First-principles data

Within SCAN, the Ba-Sr-Pt-Al compound BaSrPt₂Al₁₂ [I4/mmm, #139] is found to have a N(E) within ~0.4 eV of EF of 0.265 states/eV per atom.

A nickel atom occupying a copper lattice site (NiCu) in Pt-Cu compound Pt₇Cu [Fm3̄m, #225] (1/4 substitution) was studied in r2SCAN meta-GGA, where its N(E) within ~0.4 eV of EF equals 1.161 states/eV per atom, its DOS spin polarization near EF equals -10.56 % and its highest spin magnetic moment among all atomic sites equals 1.192 Bohr magnetons.